Relaxed structures from a DFT study of a Si dangling bond (backed by three C) near the interface of SiO2 on 4H-SiC(1-100)

They can include metastable forms and reference structures, such as a clean host or a free molecule. Learned potentials proposed many of the starting structures, and made any amorphous part.

A reaction's end (C80FH4O69Si112, net moment 1 μB), relaxed in r2SCAN:
266
Lattice="12.3112 0 0 0 10.0772 0 -0.1149 0.7693 25.09" pbc="T T T"
Si 7.633 5.165 0.194
Si 4.538 5.275 0.174
C 7.768 7.068 0.199
C 1.497 7.183 0.232
C 4.613 7.191 0.152
H 3.041 10.033 0.17
Si 10.756 5.142 0.349
Si 1.485 5.292 0.313
C 10.751 7.035 0.366
C 6.082 4.574 1.047
Si 6.103 2.69 1.138
Si 3.034 2.781 1.124
C 9.162 4.54 1.125
Si 3.063 7.764 1.133
Si 6.172 7.772 1.056
Si 9.192 2.696 1.228
Si 12.3 2.651 1.161
C -0.004 4.536 1.169
C 3.042 4.675 1.177
Si 9.222 7.759 1.196
Si 12.288 7.761 1.184
C 3.05 9.632 1.193
C 12.241 9.639 1.189
C 6.175 9.655 1.156
C 9.2 9.654 1.175
Si 1.506 0.194 2.043
Si 4.599 0.203 2.023
C 1.534 2.087 2.031
C 4.558 2.101 2.003
Si 7.672 0.189 2.091
Si 10.73 0.186 2.098
C 7.64 2.086 2.069
C 10.749 2.081 2.073
C 6.157 7.116 2.849
Si 6.12 5.218 2.873
Si 9.187 5.213 2.915
Si 12.291 5.202 2.947
Si 3.052 5.251 2.945
C 3.061 7.138 2.914
C 9.216 7.108 2.943
C 12.293 7.102 2.938
Si 1.518 2.708 3.822
Si 4.576 2.71 3.801
Si 7.656 2.707 3.835
Si 10.746 2.704 3.839
C 1.519 4.597 3.837
C 4.593 4.6 3.802
C 7.651 4.594 3.798
C 10.735 4.591 3.815
Si 1.52 7.747 3.822
Si 7.672 7.735 3.809
Si 10.756 7.732 3.835
Si 4.611 7.753 3.781
C 1.507 9.634 3.819
C 4.602 9.64 3.801
C 7.675 9.623 3.844
C 10.742 9.62 3.852
Si 3.054 0.185 4.699
Si 6.13 0.186 4.709
Si 9.209 0.183 4.735
Si 12.287 0.185 4.724
C 3.049 2.08 4.701
C 6.115 2.079 4.693
C 9.204 2.078 4.719
C 12.285 2.081 4.712
Si 1.512 5.221 5.615
Si 4.594 5.226 5.585
Si 7.665 5.221 5.585
Si 10.743 5.225 5.599
C 1.518 7.118 5.604
C 4.605 7.122 5.567
C 7.674 7.115 5.586
C 10.753 7.114 5.606
Si -0.03 2.707 6.485
Si 3.043 2.705 6.473
Si 6.127 2.703 6.462
Si 9.208 2.705 6.493
C 3.059 4.594 6.494
C 6.126 4.589 6.465
C 9.209 4.593 6.483
C 12.274 4.595 6.498
Si -0.025 7.743 6.5
Si 3.066 7.742 6.48
Si 6.139 7.745 6.472
Si 9.214 7.744 6.49
C -0.025 9.63 6.498
C 3.053 9.63 6.479
C 6.136 9.631 6.48
C 9.216 9.63 6.504
C 4.59 2.076 7.335
C 1.499 2.077 7.365
C 7.664 2.076 7.361
C 10.751 2.086 7.4
Si 1.512 10.259 7.373
Si 4.594 10.256 7.355
Si 7.674 10.259 7.371
Si 10.754 10.263 7.393
Si 6.125 5.224 8.231
C 6.152 7.114 8.245
Si 3.064 5.223 8.276
Si 9.218 5.228 8.259
Si 12.266 5.227 8.278
C -0.03 7.117 8.288
C 3.069 7.115 8.268
C 9.218 7.118 8.268
Si 1.49 2.696 9.13
Si 4.596 2.705 9.089
Si 7.666 2.705 9.125
C 7.661 4.593 9.1
Si 1.522 7.741 9.146
Si 4.628 7.73 9.136
Si 7.683 7.746 9.146
C 4.603 9.613 9.13
Si 10.752 2.714 9.187
C 1.497 4.587 9.151
C 4.614 4.591 9.17
C 10.734 4.603 9.214
Si 10.738 7.749 9.176
C 1.509 9.626 9.162
C 7.684 9.629 9.152
C 10.761 9.637 9.178
C 3.053 2.041 9.92
C 6.112 2.066 9.97
C 9.197 2.078 10.028
Si 3.067 10.227 10.011
Si 6.135 10.263 10
Si 9.219 10.273 10.047
C -0.013 2.098 10.112
Si -0.018 10.273 10.081
Si 7.655 5.233 10.842
Si 1.49 5.233 10.912
C 1.529 7.124 10.933
C 4.671 7.107 10.934
C 7.69 7.131 10.943
Si 4.655 5.209 10.977
Si 10.725 5.254 11.014
C 10.722 7.147 10.996
Si 3.042 2.698 11.606
Si 6.069 2.677 11.712
Si 9.212 2.685 11.793
C 3.04 4.582 11.751
C 9.129 4.561 11.779
Si 3.118 7.687 11.778
Si -0.02 7.761 11.806
Si 6.181 7.79 11.832
C 3.083 9.56 11.821
C 6.14 9.667 11.784
C 9.224 9.688 11.843
Si -0.016 2.755 11.919
C 6.215 4.549 11.868
C -0.037 4.649 11.931
Si 9.188 7.812 11.875
C -0.017 9.623 11.884
C 1.61 2.049 12.643
C 4.52 2.069 12.609
C 7.606 2.113 12.639
Si 4.598 10.278 12.616
C 10.737 2.087 12.719
Si 1.56 10.23 12.67
Si 7.658 10.327 12.674
Si 10.762 10.293 12.777
O 8.713 4.939 13.159
O 3.286 6.916 13.244
O -0.048 7.109 13.32
Si 2.987 5.323 13.445
Si 7.169 4.443 13.513
O 6.401 7.481 13.472
O 8.998 7.558 13.523
Si 0.09 5.506 13.607
H 10.668 2.475 13.744
O 7.311 2.835 13.899
O 2.114 2.514 13.956
Si 3.753 2.767 14.116
O 1.567 5.241 14.215
O 7.622 9.718 14.202
O 1.683 9.759 14.233
F 4.641 9.775 14.169
O 4.003 4.394 14.34
Si 7.675 8.086 14.328
O 10.811 9.839 14.366
O 11.38 5.101 14.797
O 6.683 5.121 14.876
O 4.157 2.09 15.519
Si 1.686 9.008 15.635
O 2.752 7.766 15.71
O 7.62 7.828 15.941
Si 11.155 9.426 15.885
O 0.192 8.503 15.97
H 5.075 9.464 16.2
O 11.002 3.102 16.448
Si 11.292 4.694 16.352
Si 6.116 5.175 16.367
O 5.065 6.443 16.396
O 9.927 8.704 16.613
O 11.531 0.618 16.801
Si 3.919 7.465 16.759
O 2.214 10.077 16.773
Si 4.134 2.928 16.898
O 5.446 3.83 16.963
O 10.057 5.453 17.049
O 4.612 9.117 16.99
O 2.908 3.958 17.07
O 0.385 4.961 17.167
Si 8.488 8.358 17.249
O 7.357 5.32 17.336
Si 11.693 2.046 17.459
O 0.942 2.444 17.682
Si 1.488 3.967 17.836
Si 3.456 10.277 17.755
O 4.076 1.663 17.948
Si 8.775 5.546 18.029
O 7.731 9.638 17.969
O 3.277 7.195 18.189
O 8.678 7.159 18.359
O 11.048 2.161 18.925
O 8.89 4.364 19.148
O 3.258 9.614 19.188
O 1.804 4.346 19.37
Si 8.014 10.21 19.508
Si 3.362 8.03 19.585
O 9.589 9.797 19.599
O 7.882 1.791 19.777
O 4.846 7.773 20.121
Si 8.557 3.252 20.323
O 11.699 8.168 20.323
O 2.082 7.631 20.435
Si 11.285 2.168 20.532
O 7.013 9.321 20.479
Si 10.67 9.378 20.732
Si 1.21 4.349 20.881
O 11.542 0.644 21.023
O 0.203 3.091 21.011
O 0.399 5.752 21.045
O 9.905 2.789 21.094
Si 0.606 7.359 21.066
Si 6.129 8.063 21.084
O 6.943 6.669 21.227
O 7.78 4.181 21.433
O 2.446 4.155 21.935
O 9.675 8.973 21.924
Si 7.81 5.647 22.169
O 9.249 6.43 22.328
O 5.47 8.326 22.519
O 0.628 7.919 22.559
Si 9.38 7.893 23.065
O 2.939 8.968 23.102
Si 2.749 4.513 23.495
Si 4.473 8.928 23.625
O 4.1 5.423 23.742
O 7.319 5.47 23.709
Si 1.411 8.8 23.653
O 0.77 10.311 23.677
O 4.98 10.489 23.724
O 7.653 0.898 23.851
O 10.498 0.873 23.879
O 1.461 5.428 23.893
O 7.997 8.235 23.885
H 10.697 5.501 24.025
O 10.659 8.129 24.034
Si 11.984 1.04 24.568
Si 6.179 1.116 24.557
Si 9.075 1.206 24.602
O 2.861 3.261 24.559
O 5.964 2.725 24.743
O -0.09 2.659 24.764
O 9.084 2.828 24.812

A reaction's end (C80FH4O69Si112, net moment 1 μB), relaxed in r2SCAN:
266
Lattice="12.3112 0 0 0 10.0772 0 -0.1149 0.7693 25.09" pbc="T T T"
Si 7.623 5.165 0.183
Si 4.53 5.276 0.17
C 7.761 7.069 0.203
C 1.491 7.182 0.236
C 4.606 7.19 0.152
H 3.037 10.028 0.172
Si 10.75 5.142 0.347
Si 1.48 5.291 0.31
C 10.742 7.034 0.37
Si 6.097 2.691 1.136
Si 3.028 2.781 1.12
C 9.153 4.54 1.125
C 6.076 4.575 1.051
Si 3.057 7.761 1.127
Si 6.163 7.771 1.052
Si 12.296 2.65 1.157
Si 9.185 2.696 1.223
C 12.301 4.535 1.172
C 3.035 4.675 1.182
Si 9.214 7.757 1.196
Si 12.282 7.759 1.181
C 3.044 9.629 1.196
C 12.235 9.638 1.191
C 6.168 9.654 1.158
C 9.193 9.652 1.177
Si 1.499 0.193 2.039
Si 4.593 0.202 2.02
C 1.529 2.086 2.029
C 4.552 2.1 2.003
Si 7.665 0.188 2.087
Si 10.723 0.185 2.094
C 7.634 2.085 2.066
C 10.743 2.08 2.07
Si 3.045 5.249 2.945
Si 6.11 5.216 2.873
Si 9.18 5.21 2.913
Si 12.282 5.2 2.946
C 3.054 7.137 2.916
C 6.148 7.115 2.852
C 9.206 7.107 2.946
C 12.285 7.101 2.941
Si 1.512 2.705 3.814
Si 4.57 2.708 3.797
Si 7.65 2.704 3.827
Si 10.74 2.702 3.832
C 1.51 4.594 3.839
C 4.585 4.598 3.804
C 7.643 4.592 3.8
C 10.726 4.589 3.814
Si 1.513 7.745 3.821
Si 7.663 7.734 3.81
Si 10.746 7.73 3.834
Si 4.603 7.751 3.781
C 1.5 9.634 3.82
C 4.595 9.639 3.803
C 7.667 9.622 3.845
C 10.735 9.62 3.851
Si 3.047 0.182 4.697
Si 6.123 0.184 4.707
Si 9.201 0.18 4.733
Si 12.279 0.183 4.72
C 3.043 2.078 4.699
C 6.111 2.078 4.691
C 9.198 2.078 4.716
C 12.28 2.08 4.708
Si 1.502 5.223 5.614
Si 4.586 5.224 5.582
Si 7.655 5.223 5.584
Si 10.732 5.223 5.594
C 1.509 7.118 5.605
C 4.596 7.121 5.57
C 7.664 7.115 5.588
C 10.742 7.114 5.607
Si 3.039 2.702 6.471
Si 6.121 2.701 6.46
Si 9.205 2.703 6.492
Si 12.272 2.704 6.483
C 3.049 4.593 6.493
C 6.116 4.589 6.465
C 9.199 4.592 6.482
C 12.264 4.593 6.495
Si 3.056 7.739 6.48
Si 6.13 7.742 6.474
Si 9.203 7.741 6.49
Si 12.277 7.74 6.498
C 3.044 9.628 6.479
C 6.128 9.629 6.481
C 9.208 9.629 6.504
C 12.277 9.628 6.495
C 4.584 2.073 7.329
C 1.492 2.077 7.358
C 7.66 2.077 7.356
C 10.746 2.086 7.397
Si 1.503 10.259 7.373
Si 4.586 10.255 7.356
Si 7.667 10.26 7.374
Si 10.747 10.264 7.395
Si 6.117 5.22 8.236
C 6.14 7.113 8.246
Si 3.048 5.218 8.281
Si 9.201 5.225 8.264
Si 12.255 5.223 8.279
C 3.057 7.113 8.267
C 9.205 7.118 8.268
C 12.268 7.116 8.282
Si 1.481 2.694 9.128
Si 4.588 2.699 9.082
Si 7.659 2.705 9.126
C 1.481 4.584 9.147
C 7.649 4.592 9.102
Si 1.507 7.738 9.149
Si 4.617 7.724 9.144
C 4.593 9.61 9.128
C 7.676 9.629 9.149
Si 10.746 2.71 9.188
C 4.601 4.587 9.168
C 10.72 4.602 9.21
Si 7.671 7.743 9.158
Si 10.728 7.745 9.181
C 1.497 9.625 9.155
C 10.752 9.635 9.174
C 3.047 2.042 9.914
C 6.105 2.065 9.963
C 9.192 2.078 10.026
Si 3.054 10.225 10.006
Si 6.127 10.259 10
Si 9.214 10.271 10.05
C -0.02 2.094 10.112
Si -0.029 10.267 10.086
Si 1.472 5.232 10.914
Si 7.639 5.235 10.852
C 1.513 7.123 10.923
C 4.655 7.095 10.929
C 7.675 7.133 10.944
Si 4.637 5.207 10.985
Si 10.709 5.254 11.018
C 10.713 7.146 10.987
Si 3.028 2.691 11.613
Si 6.066 2.672 11.718
C 3.017 4.573 11.74
Si 9.205 2.683 11.801
C 9.112 4.56 11.783
Si 3.102 7.691 11.777
Si -0.03 7.757 11.809
C 3.068 9.57 11.801
C 6.138 9.675 11.78
C 9.221 9.69 11.838
Si -0.021 2.75 11.932
C 6.198 4.544 11.864
C 12.253 4.645 11.927
Si 6.159 7.794 11.858
Si 9.184 7.812 11.872
C -0.024 9.62 11.882
C 4.511 2.081 12.589
C 7.601 2.11 12.638
Si 4.588 10.281 12.629
C 1.607 2.042 12.654
C 10.73 2.081 12.723
Si 1.557 10.219 12.692
Si 7.656 10.322 12.684
Si 10.76 10.284 12.798
O 8.686 4.944 13.155
O 3.172 6.89 13.229
H 4.692 8.169 13.182
O 12.248 7.095 13.312
Si 7.144 4.444 13.534
Si 2.944 5.291 13.453
O 6.493 7.42 13.468
O 9.049 7.558 13.513
Si 0.058 5.495 13.618
H 10.662 2.473 13.748
O 7.304 2.829 13.889
O 2.126 2.498 13.958
Si 3.768 2.761 14.136
O 1.526 5.184 14.211
O 1.702 9.711 14.22
O 7.643 9.697 14.193
F 4.626 9.926 14.196
O 3.993 4.395 14.316
Si 7.733 8.072 14.35
O 10.825 9.816 14.371
O 11.346 5.097 14.801
O 6.632 5.095 14.886
O 4.21 2.112 15.517
O 2.815 7.755 15.74
Si 1.771 9.005 15.667
O 7.703 7.794 15.941
Si 11.204 9.41 15.901
O 0.249 8.515 15.974
Si 11.321 4.695 16.369
Si 6.11 5.171 16.409
O 11.007 3.108 16.465
O 5.093 6.435 16.466
O 9.981 8.682 16.635
O 2.285 10.112 16.747
O 11.537 0.63 16.786
Si 3.998 7.546 16.843
Si 4.189 2.865 16.947
O 5.479 3.81 17.014
O 2.949 3.892 17.095
O 0.441 4.95 17.126
O 10.122 5.471 17.102
O 4.628 9.043 17.131
O 7.427 5.285 17.286
Si 8.528 8.351 17.261
Si 11.7 2.045 17.47
O 0.935 2.446 17.712
Si 3.58 10.166 17.736
Si 1.524 3.954 17.833
O 4.15 1.595 17.96
Si 8.803 5.542 18.036
O 7.778 9.637 17.962
O 3.247 7.109 18.219
O 8.686 7.151 18.377
O 11.034 2.136 18.933
O 8.902 4.366 19.167
O 3.159 9.601 19.201
O 1.795 4.359 19.371
Si 8.016 10.206 19.498
Si 3.322 8.021 19.56
O 9.592 9.797 19.618
O 7.887 1.788 19.783
O 4.807 7.786 20.148
Si 8.561 3.245 20.324
O 11.687 8.155 20.345
Si 11.282 2.156 20.535
O 2.078 7.596 20.475
O 7.011 9.316 20.47
Si 10.671 9.375 20.742
Si 1.199 4.344 20.872
O 0.202 3.079 21.014
O 11.541 10.715 21.048
O 9.905 2.782 21.107
O 0.373 5.735 21.073
Si 0.601 7.341 21.073
Si 6.106 8.068 21.063
O 6.928 6.673 21.23
O 7.779 4.175 21.441
O 2.436 4.147 21.937
O 9.669 8.98 21.941
Si 7.794 5.647 22.157
O 9.235 6.428 22.345
O 5.493 8.338 22.531
O 0.608 7.902 22.576
Si 9.37 7.893 23.064
O 2.934 8.959 23.11
Si 2.741 4.506 23.485
Si 1.403 8.791 23.643
Si 4.472 8.925 23.611
O 4.093 5.417 23.75
O 7.304 5.471 23.708
O 0.771 10.307 23.685
O 4.96 10.492 23.737
O 7.643 0.897 23.856
O 10.492 0.869 23.887
O 1.456 5.42 23.901
O 7.995 8.243 23.901
H 10.693 5.494 24.027
O 10.648 8.125 24.043
Si 11.982 1.037 24.562
Si 6.168 1.115 24.552
Si 9.067 1.204 24.597
O 2.856 3.259 24.562
O 5.957 2.725 24.745
O -0.095 2.657 24.765
O 9.077 2.826 24.811

A reaction's end (C80FH4O69Si112, net moment 1 μB), relaxed in r2SCAN:
266
Lattice="12.3112 0 0 0 10.0772 0 -0.1149 0.7693 25.09" pbc="T T T"
Si 7.626 5.171 0.182
Si 4.532 5.284 0.171
C 7.762 7.077 0.201
C 1.493 7.188 0.235
C 4.608 7.197 0.151
H 3.038 10.036 0.171
Si 10.753 5.15 0.346
Si 1.483 5.298 0.31
C 10.744 7.042 0.368
Si 6.165 7.779 1.05
Si 6.099 2.698 1.134
Si 3.03 2.789 1.122
C 9.156 4.548 1.125
C 6.078 4.583 1.051
Si 3.059 7.769 1.125
Si 9.188 2.704 1.222
Si 12.298 2.657 1.155
C 12.303 4.543 1.172
C 3.038 4.683 1.183
Si 9.216 7.765 1.194
Si 12.284 7.767 1.178
C 3.046 9.638 1.195
C 12.237 9.645 1.189
C 6.169 9.662 1.156
C 9.195 9.66 1.175
Si 1.501 0.202 2.038
Si 4.595 0.21 2.018
C 1.531 2.094 2.029
C 4.554 2.109 2.003
Si 7.667 0.197 2.085
Si 10.726 0.193 2.091
C 7.636 2.093 2.065
C 10.746 2.088 2.069
Si 6.112 5.224 2.872
Si 9.182 5.219 2.912
Si 12.284 5.208 2.945
Si 3.047 5.258 2.945
C 3.055 7.146 2.915
C 6.15 7.124 2.85
C 9.209 7.116 2.945
C 12.287 7.109 2.939
Si 1.514 2.714 3.814
Si 4.572 2.717 3.796
Si 7.653 2.713 3.825
Si 10.743 2.711 3.831
C 1.512 4.604 3.839
C 4.587 4.608 3.804
C 7.646 4.601 3.799
C 10.729 4.598 3.814
Si 7.665 7.743 3.807
Si 10.749 7.74 3.832
Si 1.514 7.755 3.82
Si 4.604 7.76 3.779
C 1.501 9.643 3.819
C 4.596 9.648 3.802
C 7.669 9.631 3.843
C 10.737 9.629 3.85
Si 3.048 0.192 4.696
Si 6.125 0.195 4.705
Si 9.204 0.189 4.731
Si 12.281 0.192 4.719
C 3.045 2.088 4.698
C 6.113 2.088 4.69
C 9.201 2.087 4.715
C 12.282 2.09 4.709
Si 1.504 5.234 5.614
Si 4.588 5.235 5.581
Si 7.658 5.233 5.583
Si 10.736 5.233 5.594
C 1.511 7.128 5.605
C 4.597 7.132 5.569
C 7.667 7.126 5.586
C 10.746 7.123 5.606
Si 3.04 2.713 6.47
Si 6.122 2.712 6.458
Si 9.207 2.713 6.49
Si 12.274 2.715 6.483
C 3.05 4.604 6.493
C 6.119 4.6 6.464
C 9.202 4.603 6.481
C 12.266 4.604 6.497
Si 3.057 7.75 6.479
Si 12.279 7.75 6.499
Si 6.132 7.753 6.47
Si 9.207 7.751 6.486
C 3.045 9.639 6.477
C 6.13 9.64 6.479
C 9.211 9.639 6.502
C 12.279 9.638 6.496
C 4.586 2.085 7.328
C 1.494 2.088 7.359
C 7.662 2.088 7.354
C 10.747 2.096 7.398
Si 1.504 10.27 7.373
Si 4.587 10.267 7.352
Si 7.669 10.272 7.37
Si 10.748 10.274 7.395
Si 6.12 5.232 8.233
C 6.142 7.125 8.242
Si 3.05 5.23 8.28
Si 9.205 5.236 8.262
Si 12.258 5.234 8.282
C 3.059 7.125 8.268
C 9.21 7.129 8.264
C 12.272 7.127 8.286
Si 1.483 2.706 9.129
Si 4.589 2.712 9.081
Si 7.661 2.716 9.123
C 7.653 4.603 9.099
Si 4.619 7.739 9.14
Si 7.675 7.755 9.147
C 4.593 9.624 9.121
C 7.678 9.641 9.145
Si 10.748 2.722 9.189
C 1.485 4.596 9.151
C 4.604 4.601 9.166
C 10.723 4.613 9.213
Si 1.511 7.75 9.154
Si 10.729 7.756 9.182
C 1.497 9.637 9.156
C 10.753 9.646 9.175
C 3.048 2.055 9.917
C 6.106 2.078 9.961
C 9.192 2.089 10.027
Si 3.054 10.236 10.005
Si 6.127 10.272 9.992
Si 9.214 10.283 10.049
C -0.019 2.106 10.113
Si -0.027 10.279 10.087
Si 7.643 5.242 10.847
Si 1.478 5.242 10.92
C 1.517 7.134 10.934
C 4.662 7.119 10.928
C 7.683 7.141 10.93
Si 4.642 5.225 10.98
Si 10.713 5.265 11.023
C 10.712 7.158 10.991
Si 3.027 2.706 11.617
Si 6.066 2.686 11.715
C 3.028 4.593 11.745
Si 9.205 2.694 11.803
C 9.113 4.571 11.785
Si 3.11 7.702 11.777
Si -0.033 7.771 11.812
Si 6.177 7.804 11.821
C 3.073 9.576 11.797
C 6.13 9.682 11.767
C 9.217 9.701 11.838
Si -0.02 2.759 11.934
C 6.2 4.557 11.857
C -0.051 4.656 11.932
Si 9.179 7.824 11.872
C -0.024 9.633 11.884
C 4.511 2.092 12.593
C 7.598 2.123 12.638
Si 4.585 10.301 12.604
C 1.607 2.049 12.658
C 10.729 2.093 12.724
Si 1.561 10.22 12.701
Si 7.647 10.335 12.679
Si 10.758 10.296 12.799
O 8.681 4.953 13.157
O 3.28 6.928 13.232
O 12.235 7.112 13.314
O 6.417 7.479 13.44
Si 7.135 4.458 13.53
Si 2.984 5.335 13.453
O 8.996 7.564 13.506
Si 0.074 5.515 13.621
H 10.663 2.484 13.749
O 7.294 2.843 13.889
O 2.118 2.519 13.96
Si 3.76 2.772 14.141
F 4.61 9.815 14.124
O 1.556 5.248 14.193
O 1.704 9.683 14.221
O 7.621 9.714 14.189
O 3.996 4.401 14.326
Si 7.675 8.086 14.334
O 10.818 9.828 14.37
O 11.38 5.103 14.814
O 6.591 5.125 14.863
H 4.945 7.867 15.056
O 4.2 2.082 15.502
Si 1.757 8.972 15.674
O 2.761 7.693 15.777
O 7.653 7.796 15.925
Si 11.183 9.409 15.901
O 0.224 8.509 15.972
Si 11.374 4.694 16.381
Si 6.146 5.102 16.419
O 11.043 3.109 16.463
O 5.094 6.311 16.635
O 9.947 8.675 16.61
O 2.288 10.081 16.743
O 11.519 0.621 16.8
Si 4.013 7.502 16.829
Si 4.228 2.813 16.945
O 5.555 3.708 16.989
O 3.01 3.861 17.129
O 0.507 4.931 17.112
O 7.522 5.192 17.204
O 10.202 5.478 17.15
Si 8.497 8.34 17.242
O 4.628 9.005 17.152
Si 11.722 2.038 17.471
O 0.966 2.423 17.7
Si 3.575 10.127 17.741
Si 1.569 3.926 17.837
O 4.174 1.545 17.953
Si 8.841 5.52 18.025
O 7.767 9.628 17.96
O 3.231 7.101 18.215
O 8.654 7.127 18.343
O 11.062 2.149 18.935
O 8.916 4.364 19.176
O 3.143 9.584 19.208
O 1.806 4.331 19.381
Si 8.018 10.197 19.495
Si 3.318 8 19.555
O 9.595 9.786 19.608
O 7.896 1.781 19.782
O 4.807 7.777 20.144
Si 8.57 3.238 20.327
O 11.689 8.142 20.344
Si 11.294 2.15 20.539
O 2.085 7.576 20.488
O 7.016 9.308 20.469
Si 10.674 9.366 20.734
Si 1.205 4.333 20.879
O 0.211 3.067 21.035
O 11.547 10.704 21.038
O 9.913 2.769 21.11
O 0.376 5.722 21.075
Si 0.605 7.33 21.075
Si 6.104 8.062 21.059
O 6.927 6.666 21.231
O 7.789 4.17 21.444
O 2.444 4.146 21.942
O 9.671 8.982 21.936
Si 7.798 5.644 22.157
O 9.236 6.43 22.345
O 5.492 8.338 22.527
O 0.608 7.899 22.577
Si 9.371 7.898 23.062
O 2.934 8.964 23.109
Si 2.747 4.511 23.488
Si 1.403 8.794 23.64
Si 4.473 8.93 23.607
O 7.309 5.472 23.709
O 0.77 10.31 23.682
O 4.964 10.496 23.734
O 4.097 5.422 23.752
O 7.645 0.906 23.855
O 10.495 0.877 23.885
O 1.461 5.425 23.902
O 7.995 8.25 23.899
H 10.696 5.499 24.026
O 10.647 8.134 24.041
Si 11.984 1.044 24.56
Si 6.169 1.122 24.55
Si 9.07 1.212 24.595
O 2.861 3.265 24.566
O 5.957 2.732 24.745
O -0.092 2.663 24.764
O 9.08 2.834 24.811
